First-principles data

[evGW@r2SCAN] LaSc2InN4 (space group I4/mmm): calculated band gap = 1.16 eV
[HSEsol] TiZrSb (space group I4/mmm): calculated band gap = 0.00 eV
[HSE06] FrLuS₂ (space group P6₃/mmc), same cell size and shape as FrLuSe₂: calculated band gap = 2.88 eV
[HSE06] Hg₂Zn₂Se₃Te (space group C2): calculated band gap = 0.89 eV
[MS-PBEl] Na₂AcYS₄ (space group P2/m), pressure: 4.5 GPa: calculated band gap = 2.70 eV
[HSE06+D3] OsO4 (space group I-42m): calculated band gap = 4.60 eV
[HSE06] Li2PbGeS4 (space group I-42m): calculated band gap = 3.09 eV; vs lab value: band gap 2.41 eV (tetragonal)
[r2SCAN+rVV10] Zr₆Ti₄CuAg (space group I4/mmm): calculated band gap = 0.00 eV
[HSE06] CdPb5Se6 (space group C2/m): calculated band gap = 1.19 eV
[HSE06] orthorhombic FeS₂, (001) in-plane biaxial strain of -0.75%: calculated band gap = 2.35 eV
[r2SCAN+SOC] alpha-Ti₃AlC₂: calculated band gap = 0.00 eV; vs lab value: band gap 0 eV (MAX phase, a metal, no gap)
[BEEF-vdW] Mo₂C (space group P3̄m1): calculated band gap = 0.00 eV; vs lab value: Mo2C (hexagonal, L'3 type, P63/mmc): band gap 0 eV (a metal, no gap)
[WC] Cd₅S₃Te₂ (space group I4̄m2): calculated band gap = 0.34 eV; vs lab value: CdS0.6Te0.4 (alloy): optical gap 1.54 eV (film, direct allowed transition, Tauc plot)
[DD-r2SCANH+SOC] BiGaF₆ (space group R3̄), same cell size and shape as BiInF₆ (remark: doubtful: a control may not isolate what it is meant to, or may not be quite as described): calculated band gap = 7.88 eV
[HSE06] BaIn2AgZn (space group I4mm), on the lattice of BaMg2AgZn: calculated band gap = 0.00 eV
[HISS] ZrSc₂Pt₃Pd₃In₃ (space group Imm2): calculated band gap = 0.00 eV